monoclinic Cu$_2$Al$_2$SeS$_3$ in C2 / AMSET without the carriers' screening of phonons (r²SCAN's bands fitted to HSE06's, with spin-orbit coupling) / Fröhlich scattering fraction for electrons in the impurity-free crystal at 900 K: 96 % / best-to-worst-axis S²σ ratio at 900 K from AMSET, at the electron concentration that maximizes the best-axis S²σ: 1.1 / AMSET power factor at 900 K and optimal electron doping along the most favourable axis: 19.3 μW/(cm K²) / n-type electrical conductivity from AMSET at a carrier density of 10¹⁹ cm⁻³ and T = 900 K: 56 S/cm / electron mobility at n = 10¹⁹ cm⁻³ and 900 K (AMSET): 35 cm2/V·s
rhombohedral Ba$_3$(AsO$_4$)$_2$ in R$\bar{3}$m / AMSET without the carriers' screening of phonons (r²SCAN's bands fitted to HSE06's, with spin-orbit coupling) / Fröhlich scattering fraction for electrons in the impurity-free crystal at 900 K: 99 % / best-to-worst-axis S²σ ratio at 900 K from AMSET, at the electron concentration that maximizes the best-axis S²σ: 1.0 / AMSET power factor at 900 K and optimal electron doping along the most favourable axis: 1.4 μW/(cm K²) / n-type electrical conductivity from AMSET at a carrier density of 10¹⁹ cm⁻³ and T = 900 K: 7 S/cm / electron mobility at n = 10¹⁹ cm⁻³ and 900 K (AMSET): 4 cm2/V·s
orthorhombic Mg$_2$ZnSeS$_2$ in Cmc2$_1$ / AMSET without the carriers' screening of phonons (r²SCAN's bands fitted to HSE06's, with spin-orbit coupling) / Fröhlich scattering fraction for electrons in the impurity-free crystal at 900 K: 95 % / best-to-worst-axis S²σ ratio at 900 K from AMSET, at the electron concentration that maximizes the best-axis S²σ: 1.1 / AMSET power factor at 900 K and optimal electron doping along the most favourable axis: 4.0 μW/(cm K²) / n-type electrical conductivity from AMSET at a carrier density of 10¹⁹ cm⁻³ and T = 900 K: 45 S/cm / electron mobility at n = 10¹⁹ cm⁻³ and 900 K (AMSET): 28 cm2/V·s
chalcopyrite BeGeP$_2$ / AMSET without the carriers' screening of phonons (r²SCAN's bands fitted to HSE06's, with spin-orbit coupling) / Fröhlich scattering fraction for electrons in the impurity-free crystal at 900 K: 91 % / best-to-worst-axis S²σ ratio at 900 K from AMSET, at the electron concentration that maximizes the best-axis S²σ: 1.1 / AMSET power factor at 900 K and optimal electron doping along the most favourable axis: 73.5 μW/(cm K²) / n-type electrical conductivity from AMSET at a carrier density of 10¹⁹ cm⁻³ and T = 900 K: 97 S/cm / electron mobility at n = 10¹⁹ cm⁻³ and 900 K (AMSET): 60 cm2/V·s